{"compound": "ordered Ga0.5Al0.5N", "space_group": "P3m1", "system": "25% unlike-species pairs, P3m1 ordering", "method": "DFT-PBE", "unit cell dimension a [Å]": 3.173, "unit-cell edge length c [Å]": 20.55, "crystallographic density D_x [g/cc]": 4.625, "mean NN distance [Å]": 1.925}